Simulation summary

With r2SCAN+rVV10, we obtain for perovskite KTaO3 ((001) film at -1% biaxial strain, space group P4mm) (remark: not checked against measurements) a mean bond length of K of 2.801 Å, a shortest bond of K of 2.787 Å, an effective coordination number of K of 12.0, a largest displacement of K from its ideal site of 0.03 Å, a mean bond length of Ta of 1.979 Å and a shortest bond of Ta of 1.952 Å.

With r2SCAN+rVV10, we obtain for the 14-cation-layer free-standing (11-20) slab of hexagonal wurtzite ZnO (P63mc) (adsorbate-free) (remark: not checked against measurements) a spacing between cation layers 7 and 8 (counted from the surface, mean of both faces) of 1.610 Å.